{"compound": "the reaction H2* → 2 H* on Mo(110) precovered with 8.9 Cl per nm²", "system": "1.12 nm² cell", "method": "optB88-vdW//rev-vdW-DF2", "remark": "the same calculation in rev-vdW-DF2 missed its lab check on clean surfaces' barriers", "activation barrier from the adsorbed reactant [eV]": 0.68, "energy of the transition state relative to the gas-phase reactant [eV]": 0.61}
{"compound": "CHCHC* → CCHC* + H* on Rh(211)", "method": "r2SCAN+rVV10//rev-vdW-DF2", "remark": "the same calculation in rev-vdW-DF2 missed its lab check; the slab's lower magnetic state isn't used", "activation barrier from the adsorbed reactant [eV]": 0.97}
{"compound": "reaction Si2H6* → SiH3SiH2* + H* on Si-terminated CoSi2(111) precovered with 6.3 CH2CHCH2 per nm²", "system": "lateral cell area: 1.12 nm²", "method": "rev-vdW-DF2", "remark": "this method missed its lab check on clean surfaces' barriers; the surface itself rearranges; the search may have missed a lower arrangement of the layer; the barrier may be too low, as DFT didn't follow the whole path; a lower path may have been missed", "activation barrier from the adsorbed reactant [eV]": 2.08, "energy of the transition state relative to the gas-phase reactant [eV]": 1.71}
{"compound": "the reaction Ru(PhEt)(chd)* → Ru(PhEt)* + chd* on Ru(0001) precovered with 7.5 NH per nm²", "system": "1.59 nm² cell, PhEt: ethylbenzene, chd: 1,3-cyclohexadiene", "method": "RPBE//rev-vdW-DF2", "remark": "DFT didn't follow the whole path; the reactant is unbound in this method, so this means little", "activation barrier from the adsorbed reactant [eV]": 3.18}
{"compound": "surface reaction SiH3SiH(ad) → SiH3(ad) + SiH(ad) on Si-terminated MoSi2(10-11) (hexagonal phase)", "method": "optB88-vdW//rev-vdW-DF2", "remark": "the same calculation in rev-vdW-DF2 missed its lab check; the surface itself rearranges; an earlier saddle may be higher", "activation barrier from the adsorbed reactant [eV]": 0.44}
{"compound": "Al–Cl bond cleavage in Al(N(CH3)2)3Cl* to give Al(N(CH3)2)3* and Cl* on the Al-terminated (100) surface of RuAl", "method": "r2SCAN+rVV10//rev-vdW-DF2", "remark": "the same calculation in rev-vdW-DF2 missed its lab check", "activation barrier from the adsorbed reactant [eV]": 1.01}
{"compound": "the reaction SiClCH3* → CH3* + SiCl* on Si-terminated NbSi2(10-12)", "method": "rev-vdW-DF2", "remark": "this method missed its lab check; the surface itself rearranges", "activation barrier from the adsorbed reactant [eV]": 0.84}
{"compound": "CHCHCCHCHC(ads) → CHCCHCHC(ads) + CH(ads) on Co(0001)", "method": "optB88-vdW//rev-vdW-DF2", "remark": "the same calculation in rev-vdW-DF2 missed its lab check", "activation barrier from the adsorbed reactant [eV]": 0.92}
{"compound": "the reaction Al(N(CH3)2)3Br* → Al(N(CH3)2)2Br* + N(CH3)2* on Al/Sc-terminated Al3Sc(111)", "method": "optB88-vdW//rev-vdW-DF2", "remark": "the same calculation in rev-vdW-DF2 missed its lab check", "activation barrier from the adsorbed reactant [eV]": 0.73}
{"compound": "CH3C(CH2)(CH3)NH2(ad) → CH3C(CH2)2NH2(ad) + H(ad) on β-Mo2N(001) (Mo/N-terminated)", "method": "rev-vdW-DF2", "remark": "this method missed its lab check", "activation barrier from the adsorbed reactant [eV]": 0.62}